Computed values

Task: estimate the DFT-r2SCAN result for the MnGa$_{4}$ (211) surface (space group Im$\bar{3}$m).
Answer: specific surface energy 1.23 J/m²

Q: What does DFT-r2SCAN give for La$_{12}$Co$_{6}$Tl (space group Im$\bar{3}$) (remark: the magnetic order is undecided)?
A: The maximum on-site magnetic moment is 0.97 Bohr magnetons, the magnetisation μ$_{0M}$ is 0.01 T, the abs((N_↑ − N_↓)/(N_↑ + N_↓)) at E$_{F}$ is 6 % and the energy gain of the FM state over the most stable alternative spin configuration is -16 meV per magnetic atom.